Computed values

Task: estimate the DFT-r2SCAN result for an O atom (bonded to 1 In and 2 Ga; 3.30 Å from the defect) at an O vacancy (charge +2; the missing O was bonded to 3 In and 1 Ga; nearest metals In at 2.0 Å, Ga at 2.2 Å, In at 2.4 Å, In at 2.8 Å and Zn at 3.5 Å) in amorphous InGaZnO4 of low density (4.75 g/cm³) (remark: such values missed their lab check; a learned potential made the glass).
Answer: C_Q(¹⁷O) 4.57 MHz and electric-field-gradient (EFG) asymmetry η 0.52

Task: estimate the DFT-r2SCAN result for an O atom (neighbours Zn at 2.03 Å (which has 3 O), Zn at 2.04 Å (4 O), In at 2.19 Å (5 O), In at 2.23 Å (6 O); 2.52 Å from the defect) at interstitial H (charge -1; as H on metal; nearest metals Zn at 1.7 Å, In at 2.0 Å, Ga at 2.7 Å, In at 3.2 Å and In at 3.3 Å) in amorphous 2:1:1 indium-gallium-zinc oxide (remark: such values missed their lab check; a learned potential made the glass; usually not the lowest form at this charge).
Answer: C_Q(¹⁷O) 1.80 MHz and electric-field-gradient (EFG) asymmetry η 0.54

Q: What does DFT-r2SCAN give for an O atom (bonded to 2 Ga and 2 Zn; 2.43 Å from the defect) at interstitial H (charge -1; as a hydroxyl; nearest metals Ga at 2.4 Å, Zn at 2.4 Å, Zn at 2.7 Å, Zn at 3.1 Å and Zn at 3.2 Å) in amorphous oxide of Ga and Zn in the atomic ratio 1:1 (remark: such values missed their lab check; a learned potential made the glass; metals trap two of the electrons, and in HSE06 such forms are almost never as stable as charge +1; includes a lasting rearrangement of the glass)?
A: The C_Q(¹⁷O) is 1.73 MHz and the electric-field-gradient (EFG) asymmetry η is 0.78.

Task: estimate the LAK on r²SCAN geometries result for an O atom (of a hydroxyl; neighbours Ga at 1.86 Å (which has 4 O), In at 2.31 Å (6 O), Zn at 2.39 Å (5 O); H at 0.973 Å; 0.97 Å from the defect) at interstitial H (charge +1; as a hydroxyl; nearest metals Ga at 2.4 Å, In at 2.5 Å, Zn at 2.8 Å, Ga at 2.9 Å and In at 3.4 Å) in amorphous 2:2:1 indium-gallium-zinc oxide (remark: such values missed their lab check; a learned potential made the glass).
Answer: C_Q(¹⁷O) -6.23 MHz and electric-field-gradient (EFG) asymmetry η 0.77

Q: What does LAK on r²SCAN geometries give for an O atom (bonded to 3 In; 3.81 Å from the defect) at interstitial H (charge +1; as a hydroxyl; nearest metals In at 2.6 Å, In at 2.7 Å, In at 2.8 Å, Ga at 3.0 Å and In at 3.2 Å) in amorphous 10:1:1 indium-gallium-zinc oxide (remark: such values missed their lab check; a learned potential made the glass)?
A: The C_Q(¹⁷O) is 4.56 MHz.

Q: What does LAK on r²SCAN geometries give for an O atom (bonded to 3 In and 1 Zn at 2.01 to 2.33 Å) in amorphous 3:1:2 indium-gallium-zinc oxide (quenched structure 1, no defects) (remark: such values missed their lab check; a learned potential made the glass)?
A: The C_Q(¹⁷O) is 3.63 MHz.

Q: What does HSE06 on r²SCAN geometries give for an O atom (bonded to 2 In and 2 Zn; 3.07 Å from the defect) at an O vacancy (charge 0; the missing O was bonded to 3 In; nearest metals In at 2.0 Å, Zn at 2.2 Å, In at 2.4 Å, In at 2.5 Å and In at 2.9 Å) in amorphous In-Ga-Zn oxide (In:Ga:Zn = 5:1:3) (remark: such values missed their lab check; a learned potential made the glass; the structure isn't a minimum in HSE06; it may ionize in a larger cell)?
A: The C_Q(¹⁷O) is 2.74 MHz.

Q: What does HSE06 on r²SCAN geometries give for an O atom (bonded to 3 Ga; 3.45 Å from the defect) at interstitial H (charge -1; as a hydroxyl; nearest metals Ga at 2.4 Å, Zn at 2.4 Å, Ga at 2.7 Å, Ga at 2.9 Å and Ga at 2.9 Å) in amorphous oxide of Ga and Zn in the atomic ratio 2:1 (remark: such values missed their lab check; a learned potential made the glass; metals trap two of the electrons, and in HSE06 such forms are almost never as stable as charge +1; includes a lasting rearrangement of the glass)?
A: The C_Q(¹⁷O) is 5.67 MHz.

Q: What does DFT-r2SCAN give for an O atom (bonded to 4 Zn; 3.03 Å from the defect) at interstitial H (charge -1; as H on metal; nearest metals Zn at 1.7 Å, Zn at 1.7 Å, In at 2.8 Å, Ga at 3.0 Å and Zn at 3.4 Å) in amorphous In-Ga-Zn oxide (In:Ga:Zn = 1:1:4) (remark: such values missed their lab check; a learned potential made the glass; usually not the lowest form at this charge)?
A: The C_Q(¹⁷O) is 3.68 MHz and the electric-field-gradient (EFG) asymmetry η is 0.79.

Task: estimate the HSE06 on r²SCAN geometries result for an O atom (bonded to 3 In and 1 Zn; 2.63 Å from the defect) at an O vacancy (charge 0; the missing O was bonded to 4 In; nearest metals In at 1.9 Å, In at 2.1 Å, In at 2.2 Å, In at 2.4 Å and Zn at 3.5 Å) in amorphous oxide of In and Zn in the atomic ratio 1:1 (remark: such values missed their lab check; a learned potential made the glass; it may ionize in a larger cell).
Answer: C_Q(¹⁷O) 2.72 MHz

Q: What does DFT-r2SCAN give for an O atom (bonded to 1 In and 2 Ga; 3.10 Å from the defect) at an O vacancy (charge 0; the missing O was bonded to 1 In, 1 Ga and 1 Zn; nearest metals Ga at 1.4 Å, Zn at 1.6 Å, In at 2.4 Å, Ga at 3.1 Å and In at 3.4 Å) in amorphous In-Ga-Zn oxide (In:Ga:Zn = 1:3:2) (remark: such values missed their lab check; a learned potential made the glass)?
A: The C_Q(¹⁷O) is 5.19 MHz and the electric-field-gradient (EFG) asymmetry η is 0.68.

Q: What does DFT-r2SCAN give for an O atom (bonded to 3 Ga; 3.10 Å from the defect) at interstitial H (charge +1; as a hydroxyl; nearest metals Ga at 2.5 Å, Ga at 2.6 Å, In at 2.7 Å, Ga at 2.7 Å and In at 2.9 Å) in amorphous oxide of In and Ga in the atomic ratio 1:2 (remark: such values missed their lab check; a learned potential made the glass; includes a lasting rearrangement of the glass)?
A: The C_Q(¹⁷O) is 5.77 MHz and the electric-field-gradient (EFG) asymmetry η is 0.56.